Computed values

DFT (r2SCAN) predicts that the K$_{2}$CuNbSe$_{4}$ (100) surface (Fddd, No. 70) (4.3 Å thick) (remark: doubtful: a missing or small moment may come from starting with too little spin, or none) has a workfunction of 3.68 eV. DFT (PBEsol) predicts that a vanadium atom occupying a titanium lattice site (site 2 of 5) in HfTi$_{5}$N$_{4}$O$_{6}$ (Cm, No. 8) (1 out of 15) has a total magnetic moment per cell of 1 Bohr magnetons and a maximum local spin moment of 0.519 Bohr magnetons. HSE12 predicts that FePd3Ni2 (P2/m) (remark: doubtful: it relaxed to a cell whose proportions differ from the given one's by over 8%) has a density of states N(E) averaged over approximately E$_{F}$ ± 0.4 eV of 0.298 states/eV per atom, a spin polarisation near the Fermi level of -47.02 % and a maximum local spin moment of 3.709 Bohr magnetons. hybrid DFT (HSE06) gives a silver atom occupying a cadmium lattice site in CdGaSbSe (R3m, No. 160) (14.3% Ag doping) a calculated maximum gap around the Fermi energy of 0.829 eV and a calculated HOMO-LUMO gap of 0.000 eV. DFT (r2SCAN) predicts that Ir$_{4}$CuPd$_{3}$ (C222, No. 21) has a K$_{0}$ of 278 GPa. hybrid DFT (HSE06) gives neutral nitrogen at an interstitial site in BaLaSb (I4/mmm, No. 139) (30 atoms/cell) a density of states N(E) averaged over approximately E$_{F}$ ± 0.4 eV of 0.853 states/eV per atom. PBEsol+SOC predicts that a neutral O vacancy (site 1 of 3) in CaFeTaO5 (C2/c) (32-atom cell) (remark: doubtful) has a total magnetic moment per cell of 0.105 Bohr magnetons, a maximum local spin moment of 3.651 Bohr magnetons and a largest orbital moment magnitude on any atom of 0.114 Bohr magnetons. HSEsol gives Sr$_{2}$PtIn$_{6}$ (P-3m1, No. 164) a density of states N(E) averaged over approximately E$_{F}$ ± 0.2 eV of 0.453 states/eV per atom.